Calculations on Ir(acac)(CO)2(a) → Ir(CH3C(O)CC(CH3)O)(CO)2(a) + H(a) over Ir(111) with 23.0 nm⁻² of preadsorbed B (1.61 nm² cell, acac: acetylacetonate) with rev-vdW-DF2 (remark: the layer has a lower arrangement that the search missed; the search may have missed a lower arrangement of the layer) yield a length of the breaking C-H bond in the transition state of 1.72 Å, a magnitude of the imaginary frequency at the transition state in the rigid-slab approximation of 1235 cm⁻¹, a q_Bader(ads) at the TS of -1.19 e and a ZPVE correction to the forward barrier height of -0.19 eV.
With rev-vdW-DF2, we obtain for the reaction Rh(acac)(cod)* → Rh(CH3C(O)CHC(CH2)O)(cod)* + H* on Rh(111) precovered with 11.4 Al per nm² (1.57 nm² cell, acac: acetylacetonate, cod: 1,5-cyclooctadiene) (remark: the layer has a lower arrangement that the search missed; the surface itself rearranges; the search may have missed a lower arrangement of the layer) a length of the breaking C-H bond in the transition state of 1.60 Å, a magnitude of the imaginary frequency at the transition state in the rigid-slab approximation of 1346 cm⁻¹, a q_Bader(ads) at the TS of -3.97 e and a ZPVE correction to the forward barrier height of -0.21 eV.